Calculated properties

r2SCAN meta-GGA gives a neutral V_Ba center in cubic barium disilicide (supercell of 48 atoms, under barium-rich conditions) a defect formation energy of 3.1 eV.
GGA-PBEsol gives a neutral V_Ge center in orthorhombic ZrGe₂Si₃N₈ [#44] (28-atom host supercell, chemical potentials taken from the elemental phases) (remark: doubtful) a defect formation energy of 7.0 eV.
GGA-PBEsol gives a neutral In vacancy (14-fold site) in CaPd6In6 [C2/m] (26-atom cell, from the pure elements) a defect formation energy of 1.9 eV.
GGA-PBEsol predicts that a neutral O interstitial in Na2B2Se7 [P-1] (44-atom cell, from the pure elements) has a defect formation energy of -1.5 eV.
HSE06 hybrid DFT gives a neutral V_As center in hexagonal Sc₅As₃ [#193] (supercell of 32 atoms, under arsenic-rich conditions) (remark: doubtful: it includes the strain energy of another functional's geometry) a defect formation energy of 4.6 eV.
r2SCAN meta-GGA gives a neutral Bᵢ center in trigonal Au₂Cu₄Sn₃Bi₃ [#156] (36-atom host supercell, chemical potentials taken from the elemental phases) (remark: doubtful) a defect formation energy of 2.4 eV.
SCAN predicts that a neutral V_S center (next to 1 As and 2 In) in a sheet of InAsS₃ (20-atom host supercell, chemical potentials taken from the elemental phases) (remark: doubtful: it includes the strain energy of another functional's geometry) has a defect formation energy of 1.7 eV.
r2SCAN meta-GGA gives a neutral V_Cu center (9-fold site) in monoclinic Sr₃MgCu₃ [#11] (28-atom host supercell, chemical potentials taken from the elemental phases) a defect formation energy of 0.1 eV.
r2SCAN-L gives a neutral V_Al center (site 1 of 4) in monoclinic ordered Sr₀.₇₅Ca₀.₂₅Al₂ [#8] (36-atom host supercell, chemical potentials taken from the elemental phases) (remark: doubtful: it includes the strain energy of another functional's geometry) a defect formation energy of 1.3 eV.
r2SCAN meta-GGA predicts that a neutral V_K center in monoclinic KTlTe₅ [#8] (28-atom host supercell, chemical potentials taken from the elemental phases) (remark: doubtful: it includes the strain energy of another functional's geometry) has a defect formation energy of 2.7 eV.
MACE-MPA-0 (machine-learned potential) gives a neutral Bᵢ center in tetragonal Sr₃Ta₂O₇ [#139] (24-atom host supercell, chemical potentials taken from the elemental phases) a defect formation energy of 1.3 eV.
HSE06 hybrid DFT predicts that a neutral P vacancy (site 2 of 4) in InAl4P4As [Imm2] (30-atom cell, from the pure elements) (remark: doubtful: it includes the strain energy of another functional's geometry) has a defect formation energy of 4.7 eV.
vdW-DF3-opt1 gives a neutral Heᵢ center in tetragonal TiPt₆Ga [#123] (32-atom host supercell, chemical potentials taken from the elemental phases) (remark: doubtful: it includes the strain energy of another functional's geometry) a defect formation energy of 3.9 eV.
BEEF-vdW gives a neutral V_In center (site 1 of 7) in triclinic ordered In₀.₈₇₅Ga₀.₁₂₅As₀.₁₂₅Sb₀.₈₇₅ [#1] (48-atom host supercell, chemical potentials taken from the elemental phases) (remark: doubtful: it includes the strain energy of another functional's geometry) a defect formation energy of 1.1 eV.
r2SCAN meta-GGA predicts that a neutral V_Al center (site 4 of 4) in monoclinic GaAl₄B₃N₈ [#8] (32-atom host supercell, chemical potentials taken from the elemental phases) has a defect formation energy of 8.7 eV.
DFT-LDA gives a neutral V_Cu center in tetragonal Cu₄Hf₃Sn₄ [#121] (33-atom host supercell, chemical potentials taken from the elemental phases) (remark: doubtful: it includes the strain energy of another functional's geometry) a defect formation energy of 1.4 eV.
r2SCAN+rVV10 gives a neutral Fᵢ center in trigonal Pt₃TeS₃Se₂ [#156] (36-atom host supercell, chemical potentials taken from the elemental phases) a defect formation energy of -1.5 eV.
PET-OMat-S+D3(BJ) (machine-learned potential) gives a neutral Zn vacancy (site 2 of 2) in MgZn3Si2O8 [C2] (28-atom cell, from the pure elements) a defect formation energy of 6.5 eV.
GGA-PBEsol predicts that a neutral Ba vacancy in Ba2IrCuO6 [I4/m] (30-atom cell, from the pure elements) (remark: not the ground state; doubtful) has a defect formation energy of 7.0 eV.
GGA-PBEsol gives a neutral V_Al center (next to 2 Ag and 10 Cu) in orthorhombic Ag₂Cu₇Al₃ [#44] (36-atom host supercell, chemical potentials taken from the elemental phases) a defect formation energy of 1.9 eV.
HSE06 hybrid DFT gives a neutral V_Ga center (site 5 of 5) in monoclinic Ga₅AlAs₂Sb₄ [#8] (36-atom host supercell, chemical potentials taken from the elemental phases) (remark: doubtful: it includes the strain energy of another functional's geometry) a defect formation energy of 2.7 eV.
HSE06 hybrid DFT gives a neutral Al vacancy in Zr2V3Al [R-3m] (24-atom cell, from the pure elements) (remark: doubtful: it includes the strain energy of another functional's geometry) a defect formation energy of 3.9 eV.
N12 gives a neutral V_Na center (site 1 of 2) in rhombohedral KNa₂ScI₆ [#146] (30-atom host supercell, chemical potentials taken from the elemental phases) (remark: doubtful: it includes the strain energy of another functional's geometry) a defect formation energy of 3.0 eV.
r2SCAN+SOC predicts that a neutral v_Ta center in tetragonal HfTaV₂Ge₂ [#99] (24-atom host supercell, chemical potentials taken from the elemental phases) (remark: doubtful: it includes the strain energy of another functional's geometry) has a defect formation energy of 2.8 eV.
r2SCAN meta-GGA predicts that a neutral V_Ag center (site 4 of 5) in trigonal Ag₅In₃ [#156] (supercell of 32 atoms, under silver-rich conditions) has a defect formation energy of 0.5 eV.
vdW-DF2 gives a neutral Si-on-Ge antisite (site 2 of 4) in SnGe6Si [Amm2] (32-atom cell, from the pure elements) (remark: doubtful: it includes the strain energy of another functional's geometry) a defect formation energy of -0.1 eV.
rVV10 predicts that a neutral Ga_Se center (site 2 of 4) in trigonal ordered GaTe₀.₁₂₅Se₀.₅S₀.₃₇₅ [#156] (48-atom host supercell, chemical potentials taken from the elemental phases) has a defect formation energy of 2.7 eV.
GGA-PBEsol gives a neutral V_As center (site 6 of 6) in monoclinic ordered Ga₀.₆₂₅Al₀.₃₇₅As₀.₇₅Sb₀.₂₅ [#6] (32-atom host supercell, chemical potentials taken from the elemental phases) a defect formation energy of 3.1 eV.
MACE-MPA-0+D3(BJ) (machine-learned potential) predicts that a neutral Cd vacancy (site 2 of 5) in Cd7HgS7Se [Cm] (32-atom cell, from the pure elements) has a defect formation energy of 2.9 eV.
r2SCAN+rVV10 gives a neutral F interstitial in ZnPo [F-43m] (32-atom cell, Zn-rich) a defect formation energy of -2.3 eV.
GGA-PBEsol predicts that a neutral Ir-on-Ni antisite (next to 4 Co, 4 Ir and 4 Ni) in MoIrCo3Ni3 [P-4m2] (32-atom cell, from the pure elements) has a defect formation energy of 0.0 eV.
HSE06 hybrid DFT predicts that a neutral Mg vacancy (next to 1 Ga, 3 Mg and 12 Zn) in Mg3Zn8Ga [Cm] (36-atom cell, from the pure elements) (remark: doubtful: it includes the strain energy of another functional's geometry) has a defect formation energy of 0.9 eV.